Calculated properties

| Crystal | Space group | Theory | Computed direct gap Eg,dir [eV] |
|---|---|---|---|
| Sr2ZrTiO6 | P4/mmm | GGA-PBE | 2.421 |